* 4H-SiC in P63mc, La on C's site, 4H polytype, hexagonal (h) C site, charge +2, 1 unpaired electron, La relaxed off the site, no free-carrier scattering, 1e20 defects/cm³, averaged over directions: HSE06 (partly with r2SCAN force constants) + T-matrix and Boltzmann transport (remark: the same calculation in r2SCAN missed its lab check on dopants that give free carriers; the defect's scattering is probably a little low; leaves out scattering by the defect's spin or reorientation; from a small supercell, whose images affect the defect strongly) κph at 300 K for a 20 nm phonon-boundary scattering length 21.6 W/m-K, κph at 300 K for a 100 nm phonon-boundary scattering length 40.7 W/m-K, κph at 300 K for a 1000 nm phonon-boundary scattering length 60.8 W/m-K
* alpha-Al2O3 in R-3c, H on O's site, charge -2, 1 unpaired electron, H relaxed off the site, like an interstitial beside a vacancy, no free-carrier scattering, 1e20 defects/cm³, averaged over directions: r2SCAN + T-matrix and Boltzmann transport (remark: this method missed its lab check on dopants that give free carriers; leaves out scattering by the defect's spin or reorientation) lattice thermal conductivity at 300 K with defect scattering from the mass difference only 39.1 W/m-K
* wurtzite ZnO in P63mc, Ba on Zn's site, neutral, averaged over directions: HSE06 (partly with r2SCAN force constants) + T-matrix and Boltzmann transport (remark: the same calculation in r2SCAN missed its lab check; may not be converged in the phonon mesh) lattice thermal conductivity κL (300 K, 1e17 defects/cm³) 54.0 W/m-K, lattice thermal conductivity at 300 K for a defect concentration of 1 × 10¹⁸ cm⁻³ 52.4 W/m-K, lattice thermal conductivity (LTC) with 1 × 10^19 defects/cm^3 at T = 300 K 44.7 W/m-K, κph (T = 300 K, N_def = 1 × 10²⁰ cm⁻³) 28.1 W/m-K, κL at 300 K with 1 × 10²¹ defects/cm³ 10.8 W/m-K
* rutile O2Sn, Mg_{i} center, defect charge +2, conc. 1E20 cm-3, w/o free-carrier scattering, directional avg.: r2SCAN + T-matrix and Boltzmann transport (remark: this method missed its lab check on dopants that give free carriers; the defect's scattering is probably a little low) κph at 300 K for a 20 nm phonon-boundary scattering length 9.31 W/m-K, κph at 300 K for a 100 nm phonon-boundary scattering length 16.0 W/m-K, κph at 300 K for a 1000 nm phonon-boundary scattering length 24.6 W/m-K